First-principles data

Calculations on silicon contacted by amorphous Ti0.50Si0.50 (sample 7) with In in place of Si at site 1 of plane 3 (4 neighboring Si atoms) with r²SCAN (VASP, unrelaxed, k points: 4, spin orbit: False) yield an impurity segregation energy from the bulk of -0.7 eV and a Φ_Bn shift of 0.423 eV.